{"formula": "TaNbN2", "sg": "P-3m1", "case": "O substituting for N (next to 6 Ta), 16.7% O", "xc": "r2SCAN", "near-Fermi-level density of states (DOS, window half-width ≈ 0.4 eV) [states/eV per atom]": 0.329}
{"formula": "orthorhombic Nb4Ta3N7", "sg": "#38", "case": "oxygen-for-nitrogen substitution (site 1 of 7), doped with 14.3% oxygen", "xc": "r2SCAN", "cell length a [Å]": 2.894, "unit-cell edge length b [Å]": 2.943, "unit-cell edge length c [Å]": 35.77, "average bond length at the dopant site (6 nearest neighbors) [Å]": 2.265, "relative change in volume per atom [%]": 0.491}